[GGA-PBEsol] InGaTe3 [P21/c], (010) surface, 8.1 Å film: surface energy = 0.2 J/m²
[r²SCAN] SrPdSb(100) surface [I4₁md], 6.7 Å film: surface energy = 1.0 J/m²